Simulation summary

Q: What does PBEsol give for Fe substituting for Ni in LaNi2Ge2 (space group I4/mmm) (1 in 10)?
A: The energy of substitution is 0.6 eV.

Q: What does PBE give for a Zn substitutional on Ga (ZnGa) in Cu2ScGaO4 (space group P-3m1) (1 out of 4)?
A: The energy of substitution is 1.5 eV.

Task: estimate the PBEsol result for a Sr substitutional on La (SrLa) in Ba2LaNbO6 (space group C2/m) (1 out of 4).
Answer: energy of substitution 3.5 eV

Q: What does PBE give for an Al substitutional on Ge (AlGe) in GeSi11 (space group P3m1) (1 out of 4) (remark: doubtful: it includes the strain energy of another functional's geometry)?
A: The energy of substitution is 0.6 eV.

Q: What does SevenNet-l3i5 (machine-learned potential) give for a H substitutional on N (HN) in HfNbCN (space group P3m1) (1 out of 9)?
A: The energy of substitution is 2.2 eV.

Task: estimate the PBEsol result for P substituting for O (next to 3 Cd and 3 Zn) in MgCdZnO3 (space group P3m1) (1 in 12).
Answer: energy of substitution 4.7 eV

Q: What does SevenNet-l3i5 (machine-learned potential) give for a Ge substitutional on Al (GeAl) (site 1 of 2) in AlF3 (space group Cmcm) (1 out of 6)?
A: The energy of substitution is 6.1 eV.

Q: What does PBE give for a Sb substitutional on Zn (SbZn) in ordered Hg0.5Zn0.5Te (space group R3m) (1 out of 7) (remark: doubtful: it includes the strain energy of another functional's geometry)?
A: The energy of substitution is 1.7 eV.

Q: What does PET-MAD-S 1.6 (machine-learned potential) give for a Hf substitutional on Sn (HfSn) in Heusler LiAg2Sn (1 out of 8)?
A: The energy of substitution is 1.7 eV.

Task: estimate the PBEsol result for an Al substitutional on In (AlIn) (site 2 of 3) in TlIn3N4 (space group P3m1) (1 out of 12).
Answer: energy of substitution -2.4 eV

Q: What does PBE+D3(BJ) give for a Hg substitutional on Ga (HgGa) (site 2 of 3) in ordered In0.25Ga0.75Te0.5Se0.5 (space group P3m1) (1 out of 12)?
A: The energy of substitution is 0.8 eV.

Task: estimate the PBEsol result for P substituting for Si (site 2 of 2) in SnGe5Si2 (space group P3m1) (1 in 8).
Answer: energy of substitution 0.3 eV

Task: estimate the PBEsol result for O substituting for N (next to 6 Sc) in Sc4InN5 (space group C2/m) (1 in 15).
Answer: energy of substitution -2.7 eV

Task: estimate the LDA result for Cl substituting for Se in Hf2SeTe3 (space group P3m1) (1 in 4) (remark: doubtful: it includes the strain energy of another functional's geometry).
Answer: energy of substitution -0.8 eV

Task: estimate the PBEsol result for Ba substituting for K in KRb2Au3Sb2 (space group R-3m) (1 in 4) (remark: doubtful).
Answer: energy of substitution -0.3 eV

Q: What does LDA give for a Zn substitutional on Sn (ZnSn) in ζ′-Au5Sn (space group R32) (1 out of 4) (remark: doubtful)?
A: The energy of substitution is 0.1 eV.

Q: What does PBEsol give for Al substituting for Si (12-fold site) in TiSi2 (space group C2/c) (1 in 20)?
A: The energy of substitution is 0.2 eV.

Q: What does SevenNet-l3i5 (machine-learned potential) give for P substituting for O (site 7 of 8) in MgZn7O8 (space group P3m1) (1 in 24)?
A: The energy of substitution is 4.0 eV.

Q: What does SevenNet-0+D3(BJ) (machine-learned potential) give for a Sn substitutional on Bi (SnBi) (next to 1 Se and 5 Te) in Bi3SbSeTe5 (space group P1) (1 out of 9)?
A: The energy of substitution is -0.1 eV.

Task: estimate the SevenNet-l3i5 (machine-learned potential) result for Sn substituting for Al in LiAlS2 (space group P3m1) (1 in 9).
Answer: energy of substitution 1.7 eV

Task: estimate the PBE result for an O substitutional on N (ON) in willemite-II Si3N4 (1 out of 16).
Answer: energy of substitution 0.8 eV

Task: estimate the MACE-MPA-0 (machine-learned potential) result for a Zn substitutional on Cu (ZnCu) in LaCu2Si2 (space group I4/mmm) (1 out of 10).
Answer: energy of substitution 0.2 eV

Q: What does PET-OMAD-S (machine-learned potential) give for Ga substituting for Al (next to 8 Al and 4 Ta) in Ta3Al5 (space group P4/mmm) (1 in 20)?
A: The energy of substitution is 0.0 eV.

Task: estimate the PET-MAD-S 1.6 (machine-learned potential) result for an I substitutional on Te (ITe) in ordered SnS1.5Te0.5 (space group P3m1) (1 out of 4) (remark: doubtful: it includes the strain energy of another functional's geometry).
Answer: energy of substitution -0.7 eV